Computed values

compound  space group  case  method  remark  result
gallium(III) nitride  P6₃mc  wurtzite structure, in uniaxial strain normal to (0001), lateral lattice held  DFT-r2SCAN  -  stored elastic energy at 15% elongation 237.3 meV per atom
α-cristobalite SiO₂(101) surface with 4.9 single silanol groups per nm²  -  C atom (in C3H7Cl2HfO; bonded to 3 H and C; one of 2 alike) of the adsorbed product of the step O-HfCl3* + iPrOH → O-HfCl2(OiPr)* + HCl (earlier: HfCl4 binds at O-H and loses Cl as HCl), coverage 0.61 per nm²  r²SCAN ΔSCF on r²SCAN+rVV10 geometries  not checked against measurements; the product may have lower forms  core-level C 1s binding-energy shift (relative to C bonded to 3 H and C in gaseous iPrOH) -0.56 eV; initial-state part of the C 1s shift (relative to C bonded to 3 H and C in gaseous iPrOH) 0.35 eV; final-state (screening) part of the C 1s shift (relative to C bonded to 3 H and C in gaseous iPrOH) -0.91 eV
RuAl(110), terrace coverage 9.0 F/nm²  -  etch step *AlF + *F → AlF2(g) (the Al is an adatom, and takes F from the terrace), 1.00 nm² cell  transition-state theory on r²SCAN+rVV10  not checked against measurements; r2SCAN+rVV10's magnetism here may be an artefact; the products lie above the transition state  log10 k_forward (s⁻¹) from the initial state, 25 °C 11.1; log10 k_forward (s⁻¹) from the initial state, 250 °C 11.8; log10 k_forward (s⁻¹) from the initial state, 600 °C 12.2
Se vacancy with added 2 H near the interface of amorphous HfO2 on monolayer WSe2  -  1.6 Å into the monolayer WSe2 from interface 1  HSE06+D3(BJ)  one site in one model; this method missed its lab check  isotropic 183W hyperfine splitting constant of the atom bearing the most spin density, in the +1 charge state 2.3 MHz